Computed values

We ran r2SCAN+rVV10 with HSE06 band edges on InGaO3(0001) (P63/mmc)/CaO(100) (Fm-3m), lattice match 2 and found that its valence offset (film less substrate) is -1.73 eV and its conduction offset (film less substrate) is -3.75 eV.